DFT results

* NiAl (Pm-3m), randomly placed F atoms on Ni sites, 11.8 per 100 lattice sites, or 24% of the Ni sites: PBEsol (remark: the lattice partly rebuilt itself on relaxing) density 5.21 g/cm³, volume change from the perfect crystal with as many sites (uncertain by 0.5 points or more) 4.1 %
* Rh (Fm-3m), randomly distributed substitutional Ru on Rh sites, 12.0 per 100 lattice sites: PBEsol density 12.7 g/cm³, volume change from the perfect crystal with as many sites (uncertain by 0.5 points or more) -0.2 %